Computed values

Calculations on the ligand transfer F* + SiH2Cl2 → Cl* + SiH2FCl, which hands Cl to a top Ga atom (originally bonded to 3 F and 2 O) on fluorinated beta-Ga$_2$O$_3$(010), 11.6 F/nm² (1.37 nm² cell) with rev-vdW-DF2//r2SCAN+rVV10 (remark: not checked against measurements; the surface is metastable, as it has a lower form) yield an energy of the most strongly bound state found (relative to the separated reactants) of -1.46 eV.

With HSE06-D3(BJ)//r2SCAN+rVV10, we obtain for the ligand transfer F* + BBr3 → Br* + BFBr2, which hands Br to a top Sc atom (originally bonded to 5 F) on 5-fold site on the ScF$_3$(100) surface (1.62 nm² cell) (remark: not checked against measurements) an energy of the most strongly bound state found (relative to the separated reactants) of -2.27 eV and a reaction energy (from the most strongly bound state found to the separated products) of 1.59 eV.

Calculations on the ligand transfer F* + TiCl4 → Cl* + TiFCl3, which hands Cl to a top Y atom (originally bonded to 8 F) on (010) surface of YF$_3$ (1.66 nm² cell) with r2SCAN+rVV10 (remark: not checked against measurements) yield an energy of the most strongly bound state found (relative to the separated reactants) of -1.34 eV and a reaction energy (from the most strongly bound state found to the separated products) of 1.25 eV.

Calculations on the ligand transfer F* + HCl → Cl* + HF, which hands Cl to a top Hf atom (originally bonded to 6 F) on ($\bar{1}$11) surface of HfF$_4$ (1.78 nm² cell) with HSE06-D3(BJ)//r2SCAN+rVV10 (remark: not checked against measurements) yield an energy of the most strongly bound state found (relative to the separated reactants) of -0.54 eV and a reaction energy (from the most strongly bound state found to the separated products) of 0.68 eV.

Calculations on the ligand transfer F* + HI → I* + HF, which hands I to a top La atom (originally bonded to 9 F) on (0001) surface of LaF$_3$ (1.33 nm² cell) with HSE06-D3(BJ)//r2SCAN+rVV10 (remark: not checked against measurements) yield an energy of the most strongly bound state found (relative to the separated reactants) of -1.01 eV.

With r2SCAN+rVV10, we obtain for the ligand transfer F* + Ga(NMe2)3 → NMe2* + GaF(NMe2)2, which hands NMe2 to a top Zn atom (originally bonded to 4 F and 1 O) on fluorinated wurtzite ZnO(10$\bar{1}$0) with 11.9 F/nm² (1.34 nm² cell) (remark: not checked against measurements; its electronic state is in doubt; the surface is metastable, as it has a lower form) an energy of the most strongly bound state found (relative to the separated reactants) of -2.62 eV and a reaction energy (from the most strongly bound state found to the separated products) of 1.90 eV.

Calculations on the ligand transfer F* + SnCl4 → Cl* + SnFCl3, which hands Cl to a top In atom (originally bonded to 6 F) on InF3(01-12) (1.17 nm² cell) with r2SCAN+rVV10 (remark: not checked against measurements) yield an energy of the most strongly bound state found (relative to the separated reactants) of -1.85 eV and a reaction energy (from the most strongly bound state found to the separated products) of 1.85 eV.

With ωB97M-V//r2SCAN+rVV10, we obtain for the ligand transfer F* + HI → I* + HF, which hands I to a top Hf atom (originally bonded to 5 F and 1 O) on amorphous HfO$_2$ (6.7 F nm⁻²) (1.19 nm² cell) (remark: not checked against measurements; one patch of a glass that a learned potential made; the surface is metastable, as it has a lower form) an energy of the most strongly bound state found (relative to the separated reactants) of -0.68 eV and a reaction energy (from the most strongly bound state found to the separated products) of 0.90 eV.

With RPBE//r2SCAN+rVV10, we obtain for the ligand transfer F* + Al(C2H5)3 → C2H5* + AlF(C2H5)2, which hands C2H5 to a top Zr atom (originally bonded to 6 F) on β-phase ZrF$_4$($\bar{1}$11) (1.80 nm² cell) (remark: not checked against measurements) an energy of the most strongly bound state found (relative to the separated reactants) of 0.31 eV and a reaction energy (from the most strongly bound state found to the separated products) of 0.12 eV.

With RPBE//r2SCAN+rVV10, we obtain for the ligand transfer F* + Al(C2H5)3 → C2H5* + AlF(C2H5)2, which hands C2H5 to a top Al atom (originally bonded to 2 O and 2 F) on fluorinated α-Al$_2$O$_3$(0001) with 10.2×10¹⁴ F/cm² (1.37 nm² cell) (remark: not checked against measurements; the starting site has a lower form) an energy of the most strongly bound state found (relative to the separated reactants) of -1.10 eV and a reaction energy (from the most strongly bound state found to the separated products) of 0.76 eV.

Calculations on the ligand transfer F* + Zn(CH3)2 → CH3* + ZnF(CH3), which hands CH3 to a top Al atom (originally bonded to 4 F and 2 O) on amorphous AlOF (1.39 nm² cell) with RPBE//r2SCAN+rVV10 (remark: not checked against measurements; one site of one small amorphous model; the starting site has a lower form) yield an energy of the most strongly bound state found (relative to the separated reactants) of 0.31 eV and a reaction energy (from the most strongly bound state found to the separated products) of 1.08 eV.

With rev-vdW-DF2//r2SCAN+rVV10, we obtain for the ligand transfer F* + GeCl4 → Cl* + GeFCl3, which hands Cl to a top Al atom (originally bonded to 5 F) on α-AlF3(01-12) at its fivefold site (1.92 nm² cell) (remark: not checked against measurements) an energy of the most strongly bound state found (relative to the separated reactants) of -0.76 eV.